{"compound": "Sc3C", "space_group": "P63/mcm", "method": "r2SCAN", "average volume per atom [Å^3/atom]": 20.7}
{"compound": "In2Al3P4As", "space_group": "R3m", "method": "r2SCAN", "computed Eg^dir [eV]": 1.507}
{"compound": "AgF2H", "space_group": "P63/mmc", "system": "+1.5% shear strain between [1-100] and [0001]", "method": "LDA", "computed band-gap energy [eV]": 1.28}
{"compound": "ordered Si0.5Ge0.25Sn0.25", "space_group": "Fmm2", "system": "+1.5% axial strain in the [001] direction", "method": "PBE0", "remark": "doubtful: the k-mesh, or the interpolation on it, may be too coarse", "strain energy per atom [meV/atom]": 1.954, "uniaxial stress (tension positive) [GPa]": 1.947}